Computed values

interstitial H near the interface of amorphous Y2O3 on amorphous SiO2, 5.6 Å into the amorphous Y2O3 from interface 2, bonded to 1 O + 1 Y at charge +1, bonded to 4 Y at charge -2 / TASK (remark: one site in one model; a metastable level in HSE06; the glass itself may hold the carrier; the H stays a proton, with its electrons on the stack's own atoms; its depth differs with its charge; the same calculation in HSE06 missed its lab check) / defect level (0/-1) above E_V of a-Y2O3: 0.89 eV